{"compound": "Al3Zr (zirconium trialuminide)", "space_group": "I4/mmm, tetragonal", "system": "free-standing (101) slab, 0.83 nm thick,, D0_23, 17 layers, both faces aluminum-terminated, cutting plane 0.49 Å above the next aluminum layer", "method": "PBEsol on rescaled r²SCAN geometries", "remark": "this method missed its lab check on elements' work functions", "work function [eV]": 4.62}
{"compound": "monoclinic hafnium dioxide", "system": "complex of W on the Hf site and La on the Hf site, charge -1, spin 1, about C1 symmetry, nucleus: Hf with 7 O at 1.98 to 2.35 Å, 3.46 Å from the atom with the most spin", "method": "DD-PBE0 on HSE06 geometries", "remark": "hardly checked against measurements for such a metal; the isotropic part lacks core polarization", "A_iso(¹⁷⁷Hf) [MHz]": 5.18, "dipolar ¹⁷⁷Hf hyperfine coupling constant T (A∥ = a_iso + 2T) [MHz]": 0.44}